Simulation summary

BeBrCl [Ima2] by rev-vdW-DF2 -> energy of mixing ΔE_mix (reference states: BeCl₂ and BeBr₂, both in space group Ibam) 2.934 meV per atom